With r2SCAN, we obtain for monoclinic sodium orthoborate (Na3BO3) (space group P21/c) a mean Bader basin volume (Na) of 8.5 Å³, a mean Bader basin volume (B) of 1.7 Å³ and a mean Bader basin volume (O) of 18.7 Å³.
With r2SCAN, we obtain for AgSc(SeO4)2 (space group C2/m) a mean Bader basin volume (Ag) of 19.9 Å³, a mean Bader basin volume (Sc) of 8.4 Å³, a mean Bader basin volume (Se) of 8.4 Å³ and a mean Bader basin volume (O) of 16.0 Å³.
Calculations on orthorhombic Bi3GaTe6 (space group Cmc21) with r2SCAN+rVV10 yield a mean Bader basin volume (Bi) of 27.5 Å³, a mean Bader basin volume (Ga) of 18.6 Å³ and a mean Bader basin volume (Te) of 39.9 Å³.
With r2SCAN, we obtain for tetragonal Rh4Ir (space group I4/m) a mean Bader basin volume (Rh) of 13.4 Å³ and a mean Bader basin volume (Ir) of 15.2 Å³.